1. Ga$_{5}$NP$_{4}$ (I$\bar{4}$): r2SCAN meta-GGA V/N 18.1 A^3/atom
2. PRuS (P2$_{1}$/c), $\mathrm{Te_{S}}$, on 1 of 12 sublattice sites: PET-OMat-S (machine-learned potential) substitution energy 1.48 eV
3. LaYGeSe (R3m), (11-20) surface, 6.3 Å film: r2SCAN meta-GGA specific surface energy 1.27 J m-2
4. Pt$_{4}$Sc$_{2}$Si$_{3}$Zn (P$\bar{4}$m2), $\mathrm{Pt_{i}}$[0], 30-atom supercell, referenced to the pure elements: HSE06 hybrid DFT (remark: doubtful: it includes the strain energy of another functional's geometry) defect formation enthalpy ΔH$_{f}$ 0.01 eV
5. Hf$_{2}$Te$_{6}$Ti (C2/m), nanosheet, 1-layer-thick film: r2SCAN meta-GGA N(E) within ~0.2 eV of E$_{F}$ 0.290 states/eV per atom
6. CuScY(110) slab (I4mm), 11.7 Å thin film: DFT (PBEsol) N(E) within ~0.2 eV of E$_{F}$ 1.433 states/eV per atom
7. Al$_{3}$RhTa$_{2}$ (P6$_{3}$/mmc), vanadium dopant on a Ta site, on 1 of 12 sublattice sites: r2SCAN meta-GGA N(E) within ~0.4 eV of E$_{F}$ 0.580 states/eV per atom
8. SnGe3 (P-1): DFT (PBEsol) lattice constant a 4.148 Å, b 7.222 Å, cell length c 14.51 Å
9. InBiTe2 (R-3m), (11-20) surface, 4.5 Å film: DFT-LDA VBM depth below vacuum 4.71 eV
10. I$_{2}$Mg$_{2}$Se (P$\bar{3}$m1), nanosheet, 3L: HSE06+D3 VBM depth below vacuum 6.74 eV
11. AlSe$_{2}$Y$_{3}$(001) slab (Immm), 6.3 Å thin film: r2SCAN+rVV10 (remark: doubtful: it includes the strain energy of another functional's geometry) specific surface energy 1.25 J m-2
12. HfTiPd4Al2 (P-6m2), Ga substituting for Al, 1 in 8: DFT (PBEsol) substitution energy 0.28 eV
13. IRhSe (P2$_{1}$/m), nanosheet, 1-layer-thick film: r2SCAN+D3(BJ) calculated minimum direct band gap 1.343 eV
14. O$_{4}$Sc$_{4}$Se$_{4}$Ti (C2/m): MACE-MPA-0 (machine-learned potential) enthalpy of formation -2.56 eV/atom
15. NTi$_{2}$Zn MAX phase(10$\bar{1}$0) slab, 5.2 Å thin film: r2SCAN meta-GGA specific surface energy 2.14 J m-2
16. CdHg$_{2}$Se$_{3}$ (Cc): optPBE-vdW arithmetic mean of the Voigt and Reuss shear moduli 11.84 GPa, E$_{VRH}$ 32.48 GPa, ν$_{H}$ 0.372